{"formula": "HfSeTe", "sg": "C2/m", "case": "sheet, 2 layers", "xc": "r²SCAN", "VBM depth below vacuum [eV]": 5.05}
{"formula": "Ba2 Sn1 Te3", "sg": "#164", "case": "(112̄0) surface plane, 7.1 Å film", "xc": "HSE06", "VBM depth below vacuum [eV]": 3.83}
{"formula": "S1 Sc2 Te2", "sg": "#8", "case": "two-dimensional crystal, 2 layers", "xc": "LDA", "remark": "doubtful: the k-points may have missed a band edge, or a crossing of bands", "VBM depth below vacuum [eV]": 5.19}
{"formula": "Cd1 F6 Zr1", "sg": "#225", "case": "(0 0 1) surface plane, 12.7 Å film", "xc": "r²SCAN", "VBM depth below vacuum [eV]": 9.96}
{"formula": "Ba1 Cu2 Te2", "sg": "#62", "case": "(0 1 0) surface plane, 8.8 Å film", "xc": "r²SCAN", "VBM depth below vacuum [eV]": 3.87}
{"formula": "Hf2PtS3Se3", "case": "neutral S vacancy (site 1 of 3) in a sheet, 27-atom cell", "xc": "r²SCAN", "VBM depth below vacuum [eV]": 6.03}
{"formula": "MgHg2ZnTe4", "sg": "R3m", "case": "(11-20) surface, 4.5 Å film", "xc": "PBEsol", "VBM depth below vacuum [eV]": 5.28}
{"formula": "ordered BiSbS₁.₅Te₁.₅", "sg": "#6", "case": "two-dimensional crystal, 2 layers", "xc": "r2SCAN+D3(BJ)", "VBM depth below vacuum [eV]": 5.32}
{"formula": "Al3 B5 N5 P3", "sg": "#8", "case": "two-dimensional crystal, 1 layer", "xc": "LDA", "remark": "doubtful", "VBM depth below vacuum [eV]": 5.04}
{"formula": "Rb2PdN2O4Cl2", "sg": "Cmce", "case": "(001) surface, 11.6 Å film", "xc": "HSE06", "VBM depth below vacuum [eV]": 7.17}
{"formula": "Cu2HgGeS3Te", "sg": "Cm", "case": "(010) surface, 4.0 Å film", "xc": "r2SCAN+SOC", "VBM depth below vacuum [eV]": 5.77}
{"formula": "Ge6SnSe8", "case": "neutral Ge vacancy in a sheet, 30-atom cell", "xc": "r²SCAN", "VBM depth below vacuum [eV]": 5.50}